At the PBE level, ScRh2Sb (Fm-3m) shows a ρ of 9.16 g/cc, an E_hull (compound itself excluded from the hull) of -21 meV atom⁻¹, a cohesive energy of 5.33 eV atom⁻¹ and a DOS(E_F) of 1.02 per eV per atom.

According to r²SCAN+rVV10, Li3TaS4 (Pmn21) has a ρ of 3.20 g/cc, an E_hull (compound itself excluded from the hull) of 43 meV atom⁻¹ and a cohesive energy of 4.54 eV atom⁻¹.

At the r²SCAN level, Co2AgSeCl3 (P2221) shows a ρ of 3.80 g/cc and a cohesive energy of 3.35 eV atom⁻¹.

According to r²SCAN+D4, LiOH·3H2O (P1) has a ρ of 1.58 g/cc and an E_hull (compound itself excluded from the hull) of 43 meV atom⁻¹.